At the r2SCAN+rVV10//rev-vdW-DF2 level, CH2CC* dissociation to CHCC* + H* at the (111) surface of nickel (remark: the same calculation in rev-vdW-DF2 missed its lab check) shows a reaction barrier measured from the adsorbed reactant of 0.97 eV. At the B2GP-PLYP-D3(BJ)//ωB97X-D3(BJ) level, the dissociative attachment process e + CFCl3 → Cl + CFCl2⁻ in the gas phase (remark: not checked against measurements) shows a 0 K thermochemical threshold energy of 1.12 eV. According to r2SCAN with semicore states, a Ga atom (bonded to 4 O at 1.82 to 1.90 Å) (the lower in coupling of 2 such) in amorphous InGaZnO_x (In/Ga/Zn molar ratio 4/2/3) (defect-free, quenched sample 5) (remark: such values missed their lab check; a learned potential made the glass; the sign means little, as η is near 1) has a gallium-71 quadrupolar coupling C_Q of -17.6 MHz. According to scalar-relativistic r2SCAN, the beryllium–nickel neutral-atom pair in isolation (lowest electronic state found, relative to the separate atoms) (remark: not checked against measurements) has a two-body interaction energy at 0.8 Å separation of 42.87 eV, a two-body interaction energy at 0.9 Å separation of 24.42 eV, a two-body interaction energy at 1 Å separation of 13.99 eV, a two-body interaction energy at 1.1 Å separation of 7.860 eV, a two-body interaction energy at 1.2 Å separation of 4.094 eV and a two-body interaction energy at 1.3 Å separation of 1.716 eV. According to r2SCAN, an O vacancy (charge +2) in a-InGaO (In:Ga = 1:1) (remark: not checked against measurements; a learned potential made the glass; without the cell's charged background, about 0.2 eV higher per unit of positive charge; with the core hole its sign may differ; some sites include a lasting rearrangement of the glass) has an O 1s core-level shift ΔE_B in the initial-state approximation, averaged over all O within 4 Å of the defect and referenced to those atoms without the defect (mean value for 16 sites) of 0.09 eV, an initial-state O 1s binding energy shift (averaged over O atoms within 4 Å of the defect, relative to the same atoms in the defect-free structure, minimum of 16 sites) of -0.10 eV and a maximum over 16 defect sites of the mean initial-state O 1s core-level binding-energy shift of O atoms within 4 Å of the defect, relative to the same atoms without the defect of 0.33 eV. According to r2SCAN, a substitutional Sn atom adjacent to H in an interstitial position in Ge (at the measured lattice, charge -1) has an atoms-in-molecules (AIM) charge of one germanium atom 0.6 Å from the defect's center of 0.23 e, a ⟨q_Bader⟩ over 3 Ge atoms at 2.5 Å from the defect centre of -0.01 e, a ⟨q_Bader⟩ over 3 Ge atoms at 4.0 Å from the defect centre of 0.04 e, a ⟨q_Bader⟩ over 3 Ge atoms at 4.1 Å from the defect centre of -0.11 e, a ⟨q_Bader⟩ over 3 Ge atoms at 4.6 Å from the defect centre of 0.02 e and an atoms-in-molecules (AIM) charge of one germanium atom 4.8 Å from the defect's center of 0.00 e. According to r2SCAN+rVV10, Mg-substituted wurtzite ZnO (33.3% cation-site substitution) ((0001) film at +2% biaxial strain, one quasi-random Zn32Mg16O48 cell) has a mean atomic charge of Zn from Bader analysis of 1.28 e, a mean atomic charge of Mg from Bader analysis of 1.74 e and a mean atomic charge of O from Bader analysis of -1.43 e. At the transition-state theory on optB88-vdW//r2SCAN+rVV10 level, the reaction C-H* + RuO4 → C-(RuO4·H)* at a full inhibitor layer of (dimethylamino)dimethyl(octyl)silane (bound by SiMe2(nOct)(NMe2) + H* → SiC10H23* + C2H7N; 0.7 per nm²) on methyl-functionalized amorphous SiO2 (model of SiOCH) with 2.8 Si-CH3/nm² and 1.4 OH/nm² (1.45 nm² cell, gas at 10 Pa) (remark: not checked against measurements; an unconfirmed saddle; one patch of a glass that a learned potential made; the product can fall back, so it assumes a further step that takes 1 s; the slab may have a lower form; with estimated vibrations) shows a log10 of the net rate per site in s⁻¹ at 150 °C, ignoring competing reactions of -7.6, a log10 of the net rate per site in s⁻¹ at 250 °C, ignoring competing reactions of -6.5 and a log10 of the net rate per site in s⁻¹ at 350 °C, ignoring competing reactions of -7.3. According to HSE06-D3(BJ)//r2SCAN+rVV10, a neutral Ga atom on Si's site in clean Si(001)-2×1, with its top layer of Ge (2.36 nm² cell) (remark: r2SCAN+rVV10 missed its lab check; its electronic state is in doubt; may include the trapping of the dopant's carrier) has an energy of the atom in the second layer relative to the ninth layer of -0.62 eV, a segregation energy from the ninth to the third atomic layer (between the dimer rows), negative if favourable of -0.22 eV, a ΔE_seg (L9 → L3, sub-dimer-row site), <0 favourable of -0.57 eV, an energy of the atom in the fourth layer between the dimer rows relative to the ninth layer of -0.17 eV, a segregation energy from the ninth to the fourth atomic layer (under a dimer row), negative if favourable of -0.27 eV and a segregation energy from layer 9 to layer 6, negative if favorable of -0.05 eV. At the HSE06 level, Na on Ga's site in wurtzite GaN [P63mc] (charge 0, spin 1, about Cs symmetry, nucleus: Ga with 4 N at 1.93 to 1.94 Å, 1.94 Å from the atom with the most spin, mean of 2 alike, the higher in isotropic coupling's size of 2 such) (remark: the isotropic part lacks core polarization) shows a ⁶⁹Ga principal hyperfine coupling constant (smallest in magnitude) of -51.0 MHz, a gallium-69 hyperfine parameter along the principal axis of second-strongest coupling of -52.2 MHz and a principal value of A(⁶⁹Ga) with the greatest magnitude of -52.7 MHz. At the HSE06 on r2SCAN geometries level, an O atom (bonded to 2 In and 1 Ga; 3.47 Å from the defect) at an O vacancy holding one H (charge -1; as H on metal; the missing O was bonded to 3 In; nearest metals In at 1.6 Å, In at 1.9 Å, In at 2.1 Å, Zn at 3.0 Å and Zn at 3.3 Å) in a-InGaZnO4 (low density, 4.75 g/cc) (remark: such values missed their lab check; a learned potential made the glass; it may ionize in a larger cell; metals trap two of the electrons, and in HSE06 such forms are almost never as stable as charge +1) shows a ¹⁷O quadrupole coupling C_Q (eQV_zz/h) of 5.35 MHz. At the PBEsol ΔSCF on r2SCAN+rVV10 geometries level, a Ru atom (bonded to 8 C) of gaseous dicarbonyl(cyclopentadienyl)(ethyl)ruthenium (RuCpEt(CO)2) (isolated molecule) (remark: its lab check passed, but lacked some of these elements; its calibration, in a metal, may not carry over; less sure for a transition metal in a compound) shows a Ru 3d5/2 binding energy (referenced to the vacuum level, calibrated to one measured line) of 287.08 eV. At the optB88-vdW//rev-vdW-DF2 level, CHCH2CH2C* dissociation to CCH2CH2C* + H* at the (0001) surface of ruthenium (remark: not checked against measurements) shows a reaction energy relative to isolated adsorbed species, without coadsorbate interactions of -0.43 eV. At the ωB97M-V//PBE0-D3(BJ) level, the gas-phase reaction MoO2(acac)2 → MoO2(acac) + acac (acac: acetylacetonato) (remark: not checked against measurements) shows an enthalpy of bond dissociation at 298 K of 296.2 kJ/mol, a reaction Gibbs energy, Δ_rG, at T = 298 K and p = 1 bar of 231 kJ/mol, a reaction Gibbs energy, Δ_rG, at T = 500 K and p = 1 bar of 186 kJ/mol and a reaction Gibbs energy, Δ_rG, at T = 700 K and p = 1 bar of 141 kJ/mol. At the PBE0-D3(BJ)//ωB97X-D3(BJ) level, the gas-phase reaction CoCp(CO)2 + SiH(NH2)3 → CoH(CO)2 + Si(NH2)3(cyclo[CHCHCHCHCH]) (second reactant: a molecular model of a hydride on nitride; surface modeled: silicon nitride) (remark: not checked against measurements; the saddle lies below the separated products; another of the model's groups binds in the highest saddle, which may lie too low) shows a 298 K activation enthalpy for the triplet channel measured from the separated-reactant asymptote of 111.7 kJ/mol. According to CCSD(T)//ωB97X-D3(BJ), TiF3⁺ formation from gas-phase TiHF3 (e⁻ + TiHF3 → TiF3⁺ + H + 2e⁻) (remark: not checked against measurements) has a 0 K thermochemical threshold energy of 11.82 eV. According to DLPNO-CCSD(T)/CBS//B3LYP-D4 plus ωB97M-V/SMD solvation, the aqueous cleavage of the Si-Si bond of Si(OH)3-SiH3 (a cluster model of silicon) by two HF (3 further explicit waters, etchant at 1 mol/L, its parts already together, associative path) (remark: this method missed its lab check) has a G_rel of the reactant complex (RC) at 25 °C, with the infinitely separated reactants set to zero of 31.5 kJ/mol, a ΔG‡(TS1) vs. separated reactants (Si–F formation, 25 °C) of 69.0 kJ/mol, a free energy ΔG of the reaction intermediate referenced to infinitely separated reactants (adduct, 25 °C) of 42.1 kJ/mol, a free energy of the second transition state (Si–Si bond breaking with hydrogen transfer) with respect to the isolated reactants at 25 °C of 88.3 kJ/mol and a free energy of the product complex with respect to the isolated reactants at 25 °C of -110.3 kJ/mol. According to transition-state theory on RPBE//r2SCAN+rVV10, the reaction SiH3Cl(g) → SiH3* + Cl* (dissociative adsorption; SiH3 goes to the Si rest atom and Cl to the Si adatom) at an adatom and the nearest rest atom (bare Si and bare Si) on clean Si(111)-2×2 with adatoms (1.54 nm² cell) (remark: r2SCAN+rVV10 missed its lab check on barriers) has a log10 of the number of barrier crossings per second per free site from the gas at 1 Torr and 400 °C of -1.2, a log10 of the number of barrier crossings per second per free site from the gas at 1 Torr and 600 °C of -0.4, a log10 of the number of barrier crossings per second per free site from the gas at 1 Torr and 800 °C of 0.1 and a log10 of the number of barrier crossings per second per free site from the gas at 1 Torr and 1000 °C of 0.5. At the r2SCAN+rVV10 on rescaled rev-vdW-DF2 geometries level, Si_Mo in Mo(100) (site depth 4.6 Å) (remark: the same calculation in rev-vdW-DF2 missed its lab check on pure metals) shows a formation energy of substitutional Si on the Mo site (referenced to the elemental solids) of -0.11 eV. According to RPBE, Rh_5/RuO2(110) (clean surface) (unreacted with the surface) (remark: the same calculation in r2SCAN+rVV10 missed its lab check; the slab's magnetism may be an artefact) has an energy of the heaped or upright form less the flat-lying form of -1.43 eV. According to r2SCAN, an In atom (bonded to 5 O; 3.77 Å from the defect) at interstitial H (charge -1; as H on metal; nearest metals In at 1.8 Å, In at 2.0 Å, In at 2.8 Å, In at 3.0 Å and In at 3.4 Å) in amorphous InGaZnO_x (In/Ga/Zn molar ratio 3/1/2) (remark: such values missed their lab check, which had only other elements; a learned potential made the glass; usually not the lowest form at this charge; includes a lasting rearrangement of the glass; the sign means little, as η is near 1) has a ¹¹⁵In NQCC (C_Q) of -126 MHz and a quadrupolar asymmetry of 0.92. According to r2SCAN with spin–orbit coupling + Boltzmann transport with a constant mean free path, SrMg2Pd [Cmcm] (r2SCAN structure, axes a < c < b) (remark: the same calculation in r2SCAN missed its lab check; a component's sign depends on the scattering that is assumed; so anisotropic that a polycrystal's value can lie far from the mean) has an ordinary low-field Hall coefficient R_H for B ∥ a at 295 K (negative for electrons) of -1.02 ×10⁻¹⁰ m³/C, an ordinary R_H at 295 K (H ∥ b, low-field limit, negative if electron-like) of -2.99 ×10⁻¹⁰ m³/C, an ordinary Hall coefficient R_0 in the low-field limit (T = 295 K, H ∥ c, negative for electrons) of 0.170 ×10⁻¹⁰ m³/C and a low-field ordinary Hall constant at 295 K, averaged over field directions (positive if hole-like) of -1.28 ×10⁻¹⁰ m³/C. At the r2SCAN-D4//ωB97X-D3(BJ) level, the gas-phase dissociative electron attachment e⁻ + NbF4Cl → NbF3Cl + F⁻ (remark: not checked against measurements) shows a 0 K thermochemical threshold energy of 2.07 eV. According to LDA, polar orthorhombic (Pca21) HfO2 with La on 12.5% of the cation sites and compensating vacancies on 3.12% of the O sites, with the dopants clustered on neighbouring sites (stress-free, Hf28La4O62 cell) (remark: not checked against measurements; the polar phase is strongly distorted; uncertain, as one strain is very soft) has a polycrystalline bulk modulus in the Hill approximation of 198 GPa and a shear modulus (Voigt–Reuss–Hill average) of 73 GPa. At the scalar-relativistic ωB97M-V level, an isolated pair of neutral Br and Kr atoms (lowest electronic state found, relative to the separate atoms) (remark: not checked against measurements) shows a two-body interaction energy at 1.3 Å separation of 54.19 eV, a two-body interaction energy at 1.4 Å separation of 37.53 eV, a two-body interaction energy at 1.5 Å separation of 26.49 eV, a two-body interaction energy at 1.6 Å separation of 19.14 eV, a two-body interaction energy at 1.8 Å separation of 9.715 eV and a two-body interaction energy at 2 Å separation of 4.801 eV. According to ωB97M-V/SMD//B3LYP-D4, the fourth transition state in the aqueous cleavage of the Si-O bond of SiF3-OB(OH)2 (a cluster model of borosilicate glass) by water (helped by H3PO4) (3 further explicit waters, etchant at 1 mol/L, associative path; at this point: Si-O breaks) has a Si(central)–O(leaving) Wiberg index of 0.24, an IAO atomic charge at the Si centre of 2.06 e and a leaving O atom charge (IAO) of -0.71 e. At the HSE06 on r2SCAN+rVV10 geometries level, tetragonal (P42/nmc) Hf0.5Zr0.5O2 with Sc on 12.5% of the cation sites and Ta on 12.5% of the cation sites (stress-free, one quasi-random Hf12Zr12Sc4Ta4O64 cell) (remark: the same calculation in r2SCAN+rVV10 missed its lab check) shows an energy above the polar orthorhombic phase (Pca2_1) of 48.1 meV per formula unit. According to rev-vdW-DF2, a complex of two neighboring same-plane Se vacancies in a suspended monolayer of puckered GeSe (remark: the same atoms are lower as another defect; its spin or shape changed in this method; such values missed their lab check) has an acceptor ionization energy (-/0) of 0.95 eV, an E_CBM - E(-/0) of 0.24 eV and an ε(0/-1) − E_vac of -3.77 eV. According to r2SCAN-D4//ωB97X-D3(BJ), gaseous Ir(CO)(PF3)⁺ (singlet, cation of: carbonyl(trifluorophosphine)iridium) has a singlet–triplet splitting ΔE_ST (triplet minus singlet, no ZPE) of 0.70 eV. According to a mean-field microkinetic model on optB88-vdW//rev-vdW-DF2 (worse than guessing on published processes), thermal ALD of Ir on Ir(111) from IrH(CO)4, then H2O (doses: 10 Pa for 2 s then 100 Pa for 10 s, with 5 s purges) (remark: this model missed its lab check; the model has no sink for the precursor's carbon, so any that stays limits growth) has a bottom of the ALD process temperature window, scan of 50–400 °C of 50 °C. At the DD-RSH-CAM level, a Na-for-Y substitution in YAG (Y3Al5O12) shows a FWHM at 300 K of the luminescence from electron capture by a centre of charge -1 of 0.82 eV. At the HSE06 on r2SCAN geometries level, heavily selenium-doped InAs (F-43m, 1.1×10²¹ dopant atoms/cm³ on 6.25% of the arsenic sites) (periodic array of neutral dopants, at the undoped r2SCAN+rVV10 lattice, no spin-orbit coupling) (remark: not checked against measurements) shows a number of delocalised electrons contributed per dopant of 1 and a calculated band gap E_g of the undoped host of 0.377 eV.